{"formula": "Hf3C2O", "sg": "P-3m1", "xc": "HSE12s+SOC", "N(E) within ~0.2 eV of E_F [states/eV per atom]": 0.248}